Calculated properties

According to rVV10, a 2D form of AsP (space group #10) (3 ML) has a cleavage energy Ecl of 0.51 J/m2.

At the hybrid DFT (HSE06) level, a neutral Sn antisite on the Rh site in LaIrRhSnP (space group #129) (periodic cell with 30 atoms) shows a mean density of states in a window of roughly ±0.4 eV centred on EF of 0.323 states/eV per atom.

According to hybrid DFT (HSE06), a (001) slab of Mg5TiIr6 (t_film ≈ 13 Å, surface ∥ parent {110}_cubic, outermost Mg → Zn) has an electron work function of 4.30 eV.

At the DFT (r2SCAN) level, the MoPt3 (1 1 0) surface (space group #47) (6.8 Å thick layer) shows a mean nearest-neighbour (NN) spacing of 2.694 Å, a film thickness t from the outermost nuclear positions of 4.601 Å and a closest atom–atom distance of 2.643 Å.